Calculated properties

When the Σ9 (111)/(-1-15)[1-10] asymmetric tilt grain boundary in rock-salt TiN is calculated with r2SCAN meta-GGA (remark: not checked against measurements; a lower structure may exist), the Griffith work of fracture to the crystal's plain, relaxed surfaces is 3.32 J m-2.
We ran r2SCAN meta-GGA on the (11-23)[1-100] symmetric tilt grain boundary in AlB2-type TiB2 (remark: not checked against measurements) and found that its Griffith work of fracture to the crystal's plain, relaxed surfaces is 4.35 J m-2 and its single-crystal cleavage work parallel to the boundary planes is 7.59 J m-2.
When the Σ5 (310)[001] symmetric tilt grain boundary in rock-salt HfN is calculated with r2SCAN meta-GGA (remark: not checked against measurements; a lower structure may exist), the Griffith work of fracture to the crystal's plain, relaxed surfaces is 2.53 J m-2.